cubic SiC (3C, F-43m) with 6.25% of the carbon atoms replaced by aluminum (3.0×10²¹ cm⁻³), periodic dopants in charge state q = 0, undoped lattice parameters from r2SCAN, w/o SOC; LAK on r²SCAN geometries (remark: not checked against measurements; its carriers are neither clearly free nor bound; the valence band edge is ill-defined); calculated mean energy of the lowest majority-spin impurity band in the gap (above the valence band edge): 0.76 eV; calculated bottom of the lowest majority-spin impurity band in the gap (above the valence band edge): 0.57 eV; calculated top of the lowest majority-spin impurity band in the gap (above the valence band edge): 1.43 eV; electron filling of the lowest-lying majority-spin impurity band within the bandgap: 100 %; share on Al of the lowest majority-spin impurity band in the gap: 22 %; share on Al's neighbors of the lowest majority-spin impurity band in the gap: 33 %